Computed values

CrMo3C2N2 (P-6m2, no. 187) by SevenNet-l3i5 (machine-learned potential) => elastic stiffness constant C44 55.08 GPa, isotropic Poisson ratio (VRH) 0.374, polycrystalline longitudinal elastic wave velocity vl 7.701 km/s, S-wave velocity of the polycrystalline material 3.456 km/s, Debye temperature from elastic wave velocities 540.6 K
HgMgSeTe (R3m), (11-20) surface, 13.5 Å film by DFT (PBEsol) => electron affinity 4.36 eV
VSnS4 (vanadium tin sulfide) (C2/m, no. 12), 2D form, 2-layer by PBE+D3(BJ) => energy of cleavage 0.40 J m-2
BaZrO3 (barium zirconium oxide) (I4/mcm, no. 140), As_O (site 1 of 2), on 1 of 18 sublattice sites by LAK (remark: doubtful) => cell spin magnetic moment 1 μB, highest spin magnetic moment among all atomic sites 0.376 μB
Hf3ZrSn4Te16, sheet by DFT (r2SCAN) => density of states within about 0.4 eV of the Fermi energy 0.310 states/eV per atom
beta-Si3N4, Va_N^{0} (site 2 of 2), 28-atom host supercell, N-rich regime by MACE-MPA-0 (machine-learned potential) => energy of formation 4.57 eV
Bi3SbSeTe5 (Cm, no. 8) by r2SCAN+rVV10 => mean layer spacing 10.35 angstrom
Ba6PbSnO2 (barium lead tin oxide) (P4/mmm, no. 123) by PBE+D3 => V/N 33.2 Å3/atom
TiMoC (P3m1), (11-20) surface, 6.0 Å film by DFT (PBE) => WF 3.03 eV
Sr2CaF6 (strontium calcium fluoride) (P-3m1, no. 164), (11-20) surface, d_slab = 7.9 Å by hybrid DFT (HSE06) => theoretical band gap Eg 7.21 eV
In2SeS (P63mc, no. 186) by DFT (r2SCAN) => hole effective mass (harmonic mean over directions) 0.299 m0
Ni-Cu compound Ni2Cu (P-3m1, no. 164), (11-20) surface, d_slab = 3.8 Å by PET-OMat-S (machine-learned potential) => specific surface energy 2.22 J m-2